Formula; Symmetry; Case; Theory; Remark; Result
amorphous Al2O3 with 7.2 OH per nm²; -; "reaction C4H4N* + H* → pyrrole at a full inhibitor layer of pyrrole (bound by pyrrole + OH* → C4H4N* + H2O; 2.7 per nm²), 1.11 nm² cell"; transition-state theory on r²SCAN+rVV10; "this method missed its lab check on layers' densities and losses; one patch of a glass that a learned potential made; the slab has a lower form"; "Arrhenius activation energy of the forward reaction at 250 °C 0.51 eV; log₁₀(A_f/s⁻¹) at 250 °C 13.1; log10 of the forward rate coefficient in s⁻¹ at 250 °C 8.2; base-10 logarithm of the reverse rate coefficient in s⁻¹ at 250 °C 6.3; −k_B d ln k_des/d(1/T) of the gaseous product at 250 °C 0.51 eV; log10 of the attempt frequency for desorption of the volatile product in s⁻¹ at 250 °C 15.8"
a-SiO2 slab with 4.1 surface OH per nm²; -; "reaction [C2H3O2]* + Ti(NMe2)4 → NMe2* + [C2H3O2]Ti(NMe2)3 (Ti(NMe2)4 = tetrakis(dimethylamido)titanium) at a full inhibitor layer of acetic acid (bound by AcOH + OH* → C2H3O2* + H2O; 3.4 per nm²), 1.45 nm² cell, gas at 10 Pa"; transition-state theory on r²SCAN+rVV10; "not checked against measurements; from a constrained structure, not a true saddle; one patch of a glass that a learned potential made; the slab has a lower form; with estimated vibrations"; "Arrhenius activation energy of the reaction from the adsorbed state at 250 °C 0.68 eV; log10 of the prefactor of the reaction from the adsorbed state in s⁻¹ at 250 °C 8.4; common logarithm of the forward reaction rate coefficient (per second, from the adsorbed state) at 250 °C 1.8; base-10 logarithm of the reverse rate coefficient in s⁻¹ at 250 °C 11.4; log10 of the reaction probability at 250 °C -11.1"
wurtzite Al0.75Sc0.25N with 8.33% Zn and 8.33% Zr on the cation sublattice; -; stress-free, one quasi-random Al28Sc12Zr4Zn4N48 cell; r²SCAN; the same calculation in r2SCAN+rVV10 missed its lab check; electromechanical coupling coefficient k_t² 19.0 %
tetragonal GeO2; No. 136; slip along [001] on the (110) plane, between atomic planes 0.70 Å apart; LDA on r²SCAN geometries; not checked against measurements; unstable stacking-fault energy, also relaxed sideways 2172 mJ/m²
a-Ta2O5 slab with 4.7 surface OH per nm²; -; "reaction [C4H9S]* + Ru(EtCp)2 → EtCp* + [C4H9S]Ru(EtCp) (Ru(EtCp)2 = bis(ethylcyclopentadienyl)ruthenium) at a full inhibitor layer of butanethiol (bound by BuSH + OH* → C4H9S* + H2O; 3.1 per nm²), less one molecule per cell,, 1.27 nm² cell"; HSE06-D3(BJ)//r²SCAN+rVV10; "not checked against measurements; from a constrained structure, not a true saddle; one patch of a glass that a learned potential made; the products lie above the transition state; the slab has a lower form"; transition-state energy relative to the separated reactants 0.97 eV
ZnInGaO4; R3m; Pt on Zn's site; G0W0@r²SCAN + r²SCAN relaxation energies; "spin-orbit coupling matters here, and is left out; less sure for a partly filled d or f shell; the host's gap may be too narrow; a doubtful quasiparticle; not converged with the cell's size; not checked against measurements"; (+/0) CTL above the VBM 2.42 eV
gaseous (tert-butyl)phosphine (PH2(tBu)); -; C atom (bonded to 3 C and P), isolated molecule; HSE06 ΔSCF on r²SCAN+rVV10 geometries; -; "C 1s binding energy (referenced to the vacuum level, calibrated to one measured line) 290.82 eV; carbon 1s core-electron binding energy shift (ΔCEBE) from C bonded to 4 H in gaseous CH4 -0.02 eV"
hcp Ru(0001) / 7 Si atoms nm⁻² / hcp Ru(0001); -; listed from the bottom up, close-packed rows parallel; RPBE; "the same calculation in r2SCAN missed its lab check; an idealized interface; a lower structure may exist"; smallest work of separation among the possible fracture planes 3.90 J/m2
zinc-blende Si0.5Ge0.5; -; B_{Ge}–Va_{Si} center, an ordered alloy, charge -1, spin 1, about C3v symmetry, nucleus: Ge with 4 Si at 2.40 to 2.42 Å, 4.09 Å from the atom with the most spin, mean of 6 alike; PBEsol on HSE06 geometries; the ground state is unsure; Voronoi spin population of the atom 0.030 electrons
β-Si3N4; -; In_{Si}, charge -1; HSE06; its small supercell probably lowers the symmetry; "separation between the indium atom and each of its 3 nearest nitrogen atoms 2.01 angstrom; radial force constant k_r between In and each of its 3 nearest N neighbours 15.0 eV/Å²; separation between indium and its 4th closest neighboring nitrogen atom 2.03 angstrom; k_stretch(In–N) for the 4th nearest N 13.7 eV/Å²"
bare Cu(111); -; "bis(cyclopentadienyl)ruthenium adsorbed on a full inhibitor layer of acetylacetone (enol) (bound by Hacac → C5H7O2* + ½ H2; 2.7 per nm²), less one molecule per cell,, 1.48 nm² cell, gas at 10 Pa"; transition-state theory on r²SCAN+rVV10; "not checked against measurements; with estimated vibrations"; lg θ_eq for molecular adsorption at 250 °C, with no reactions considered -3.4
diamond (C); -; Ti_{C}, in its lowest form at each charge; DD-r²SCAN; -; "lowest principal value of the elastic dipole tensor for q = -1, E_F = E_VBM (positive = expansive) 34.1 eV; elastic dipole tensor, middle principal component, q = -1, E_F at VBM, positive if the defect expands the lattice 34.1 eV; most positive principal value of the elastic dipole tensor for charge state -1, Fermi level pinned at the VBM (positive for an expansive defect) 42.0 eV"
the aqueous conversion of [Ta(C3H2O4)(OH)3(H2O)] (distorted octahedral, singlet, ligand bound by 2 carboxyl O) to [Ta(C3H3O4)(OH)4(H2O)] (octahedral, singlet, ligand bound by 1 carboxyl O, protonated at carboxyl O); -; "balanced by liquid water; ligand, in any protonation state: malonate"; ωB97M-V/SMD//B3LYP-D4 with no outer waters; not checked against measurements; ΔG° at 25 °C 15.9 kJ mol⁻¹
amorphous InGaZnO_x (In/Ga/Zn molar ratio 3/1/1); -; Ga atom (bonded to 4 O at 1.82 to 1.90 Å), defect-free, quenched sample 3; HSE06 on r²SCAN geometries; "such values missed their lab check; a learned potential made the glass"; ⁷¹Ga QCC (C_Q) 30.9 MHz
tetragonal ordered Ge0.25Si0.75; No. 115; As_{Si}, an ordered alloy, on the 2g site with 2 Si + 2 Ge neighbours at a mean 2.38 Å; r²SCAN with HSE06 band edges; "a further charge may be stable; this method missed its lab check"; "most positive stable charge 1 e; lowest stable net charge 0.00 e"
amorphous InGaZnO_x (In/Ga/Zn molar ratio 1/3/6); -; O atom (bonded to 1 In, 1 Ga and 2 Zn at 1.85 to 2.24 Å), defect-free, quenched sample 2; r²SCAN; "such values missed their lab check; a learned potential made the glass"; "oxygen-17 quadrupolar coupling C_Q -2.07 MHz; quadrupolar asymmetry 0.72"
amorphous InGaZnO_x (In/Ga/Zn molar ratio 2/1/3); -; "O atom (bonded to 2 In and 1 Ga; 2.78 Å from the defect) at an O vacancy holding one H (charge +1; as H on metal; the missing O was bonded to 2 In, 1 Ga and 1 Zn; nearest metals In at 2.1 Å, In at 2.3 Å, Ga at 2.3 Å, Zn at 3.0 Å and Zn at 3.4 Å)"; HSE06 on r²SCAN geometries; "such values missed their lab check; a learned potential made the glass"; oxygen-17 quadrupolar coupling C_Q 4.86 MHz
aqueous conversion of C6H8NO6⁻ (singlet, protonated at amine N and carboxyl O) to C6H8NO6⁻ (singlet, closed by a hydrogen bond from an acidic OH to another of its oxygens, protonated at amine N and carboxyl O); -; ligand, in any protonation state: nitrilotriacetate; r²SCAN-D4/SMD//B3LYP-D4 with no outer waters; not checked against measurements; ΔG° at 25 °C 1.0 kJ mol⁻¹
SiMeCl3 adsorbed on bare anatase TiO2(101); -; coverage 0.86 per nm², intact; r²SCAN+rVV10; at best metastable, as a reacted form is lower in r2SCAN+rVV10; "substrate deformation energy E_def,sub 0.04 eV; adsorbate distortion energy 0.02 eV; interaction energy between the distorted adsorbate and distorted surface -0.87 eV; E_ads,nl (nonlocal dispersion part of the adsorption energy) -0.39 eV"
amorphous InGaZnO_x (In/Ga/Zn molar ratio 2/1/1); -; "O atom (bonded to 2 In, 1 Ga and 1 Zn; 3.23 Å from the defect) at interstitial H (charge +1; as a hydroxyl; nearest metals Ga at 2.4 Å, In at 2.5 Å, Zn at 2.6 Å, In at 2.6 Å and Zn at 3.0 Å)"; r²SCAN; "not checked against measurements; a learned potential made the glass; without the cell's charged background, about 0.2 eV higher per unit of positive charge; with the core hole its sign may differ"; "initial-state O 1s core-level binding energy shift relative to the O average in the defect-free film -0.09 eV; initial-state chemical shift of the O 1s XPS binding energy from the same atom's defect-free value -0.14 eV"
gaseous WF(NH2)⁺; -; quartet, cation of: amidofluorotungsten; ωB97X-D3(BJ); -; "E_ZPE 0.742 eV; lowest harmonic frequency 164 cm-1; highest vibrational frequency in the harmonic approximation 3580 cm-1"
wurtzite ZnO; -; Ce_{Zn}; r²SCAN; -; "cerium Bader net charge at a total defect charge of +2 2.30 e; cerium Bader net charge at a total defect charge of +1 2.08 e"
aqueous cleavage of the Ti-N bond of Ti(OOH)(OH)2-NHTi(OH)3 (a cluster model of titanium nitride in peroxide) by HF with H3O⁺; -; 3 further explicit waters, etchant at 1 mol/L, its parts already together, a path on which the metal first binds the new group; LC-ωPBE-D3(BJ)/SMD//B3LYP-D4; "this method missed its lab check; rough, as its top isn't a saddle; the metal has fewer neighbors than in many solids, so may react far more easily than its film; the metal may hold too few waters; ωB97M-V's barriers on metals are below measured ones; forms with a further bridge, which can be much lower, were left out"; "ΔG‡ at 25 °C (maximum rise in G from the reactants or any prior minimum) 27.4 kJ mol⁻¹; log10 of the per-bond transition state theory rate in s⁻¹ at 25 °C with 1 M preformed etchant complex 8.0"
gaseous InH2(OEt); -; name: ethoxodihydridoindium; CCSD(T)//ωB97X-D3(BJ); not checked against measurements; "vertical IP 9.59 eV; AIE 8.80 eV; electron affinity (vertical) 0.13 eV; EA_adiab 0.71 eV; vertical detachment energy of the anion 1.52 eV"